Calculated properties

Within TASK, RbNbCl6 (space group R-3) (remark: doubtful) is found to have an orientationally averaged effective hole mass (harmonic average) of 3.581 m0.
K2TlCl3 (space group No. 71) was studied in PBEsol, where its bulk elastic modulus equals 20 GPa.
A neutral C self-interstitial in Zr6CN2 (space group No. 162) (27-site supercell, all Δμ = 0 relative to the elemental phases) was studied in TM (remark: doubtful: it includes the strain energy of another functional's geometry), where its formation energy E_f equals -2.2 eV.
Y3ScAg2 (space group No. 123) was studied in LDA, where its density of states within about 0.2 eV of the Fermi energy equals 1.071 states/eV per atom.
Within r²SCAN, neutral As on the Ga site (site 4 of 6) in Ga6NPAs4 (space group No. 8) (36 atoms/cell) is found to have a theoretical largest energy gap near the Fermi level of 0.821 eV and a theoretical HOMO-LUMO gap of 0.821 eV.
The (10-10) surface of strontium phosphide (Sr3P2) (space group No. 164) (film thickness 17.6 Å) was studied in HISS+SOC, where its E_vac − E_CBM equals 3.2 eV.
the (101) Hf5RhSb2 surface (space group No. 140) (film thickness 7.3 Å) was studied in r²SCAN, where its density of states within about 0.2 eV of the Fermi energy equals 0.877 states/eV per atom.
A neutral Ag interstitial in AgSnBi (space group R-3m) (24-atom cell, from the pure elements) was studied in r²SCAN, where its formation energy E_f equals 0.4 eV.
Within PET-MAD-S 1.6 (machine-learned potential), the (110) Cs2NaScH6 surface (space group No. 225) (film thickness 12.5 Å) is found to have a surface energy of 0.4 J/m2.
IrCo3Si2 (space group No. 26) was studied in r²SCAN, where its density of states within about 0.4 eV of the Fermi energy equals 0.587 states/eV per atom, its spin polarization near E_F equals -38.55 % and its maximum local spin moment equals 1.399 Bohr magnetons.
Within TASK, the (11-20) Cd3ZnS3Te surface (space group No. 160) (film thickness 12.4 Å) is found to have an E_vac − E_VBM of 6.1 eV.
Within HSE06, neutral Ni on the Pt site (next to 4 Fe and 8 Pt) in Fe4Pt5Ni4 (space group No. 2) (26 atoms/cell) is found to have a density of states within about 0.4 eV of the Fermi energy of 0.260 states/eV per atom, a spin polarization near E_F of -9.70 %, a net spin magnetic moment per cell of 37.96 Bohr magnetons and a maximum local spin moment of 3.574 Bohr magnetons.